At the ωB97X-D3(BJ) level, the transition state of the gas-phase ligand exchange Rh(EtCp)(cod) + AlH3 → RhH(cod) + AlH2(EtCp) (singlet path, step 1 of 2; cod: 1,5-cyclooctadiene) shows a magnitude of the imaginary wavenumber of 221 1/cm, a r(Rh–Al) for the extra bond linking the two reactants of 2.96 Å, a Rh-Al MBO (additional reactant–reactant bond) of 0.20 and a Hirshfeld fragment charge (first reactant) of 0.27 e.

At the ωB97X-D3(BJ) level, the transition state of the gas-phase oxygen transfer MoCp(CO)(NO) + N2O → MoOCp(CO)(NO) + N2 (singlet path) shows a magnitude of the imaginary wavenumber of 434 1/cm, a Mo–N bond length for the shorter additional bond between the two reactants of 2.03 Å, a Mayer bond order of the shorter additional Mo-N bond between the two reactants of 0.60, a molybdenum–nitrogen interatomic distance (longer additional reactant–reactant bond) of 3.11 Å, a Mayer bond order of the longer additional Mo-N bond between the two reactants of 0.15 and a Hirshfeld fragment charge (first reactant) of 0.53 e.